We ran r2SCAN on RuCuBaAs₂ (I-4m2) (+1.5% biaxial strain parallel to (001)) and found that its lattice constant a is 4.158 Å, its lattice constant c is 12.51 Å, its density is 6.939 g/cm³, its mean distance to the nearest neighbour is 2.646 Å, its shortest distance from Ru to its first shell of neighbours is 2.439 Å and its longest distance from Ru to its first shell of neighbours is 2.439 Å.